Computed values

B3LYP-D4/C-PCM predicts that the intermediate in the aqueous cleavage of the Ge-F bond of [GeF5-F]²⁻ by water (3 further explicit waters, in pure water, dissociative path; at this point: with the bond broken and nothing in its place) (remark: continuum solvation is poor at so high a charge) has a germanium–fluorine separation along the bond to the leaving group of 4.659 angstrom.